formula; symmetry; system; theory; remark; pair interaction energy (negative = attractive) [eV]
rhombohedral P1 Si7; R3̄m; long dopant–dopant distance; r²SCAN; -; 0.028
Sc9Al6C2N13; Cm; close pair; GGA-PBEsol; doubtful: the reference from which the result counts may be unsound; -0.697
monoclinic Pt4 S2 Sb1 Se5; Cm; near configuration; PET-MAD-S 1.6 (machine-learned potential); doubtful: it includes the strain energy of another functional's geometry; -0.251
tetragonal Br7 Cl1 H8 Sr8; P4mm; long dopant–dopant distance; DFT-LDA; doubtful: it includes the strain energy of another functional's geometry; -0.016
monoclinic Al5 Ge1 H18; Cm; intermediate defect pair; GGA-PBEsol; -; -0.593
monoclinic Cd4 Mg2 S9 Te1 Zn4; Cm; near configuration; r2SCAN+SOC; doubtful: it includes the strain energy of another functional's geometry; -1.003
rhombohedral C27 In2 Si25; R3m; long dopant–dopant distance; GGA-PBEsol; doubtful; -0.349
AlGe10Si; P1; middle pair; PET-MAD-S 1.6 (machine-learned potential); -; 0.347